Simulation summary

Q: What does DFT-r2SCAN give for Li2PtH4 (I4/mmm)?
A: The cohesive energy with spin-orbit coupling is 2.99 eV/atom.

Task: estimate the r2SCAN+rVV10 result for WK₆P₄ (P6₃mc, #186).
Answer: cohesive energy with spin-orbit coupling 3.07 eV/atom

Q: What does DFT-r2SCAN give for PtSiS (P213)?
A: The cohesive energy with spin-orbit coupling is 5.02 eV/atom.

Task: estimate the DFT-r2SCAN result for natrotantite (Ta₄Na₂O₁₁).
Answer: cohesive energy with spin-orbit coupling 6.72 eV/atom